DFT results

compound; system; method; remark; reaction energy per molecule, averaged over the layer [eV]
amorphous HfO2 with 6.7 OH per nm²; full inhibitor layer of (dimethylamino)dimethyl(octyl)silane (bound by SiMe2(nOct)(NMe2) + H* → SiC10H23* + C2H7N), 1.19 nm² cell, 2.5 molecules per nm²; HSE06-D3(BJ)//r2SCAN+rVV10; "r2SCAN+rVV10 missed its lab check on layers' densities and losses; one patch of a glass that a learned potential made; sensitive to the site; this layer may not form"; -1.36